Computed values

crystal & space group & system & theory & remark & net magnetic moment [μB/atom] \\
\hline
CsVI$_3$ & #194 & ferromagnetic & HSE03 & - & 0.6 \\
cubic SrVO$_3$ & - & spins antiparallel between neighbouring (111) planes & DFT-PBEsol & doubtful & 0.0 \\
FeIrNi2 & Pmm2 & at 12 GPa & DFT-r2SCAN & - & 1.2 \\
EuAu$_4$Pb$_6$ & #121 & - & PBE+U & - & 0.7 \\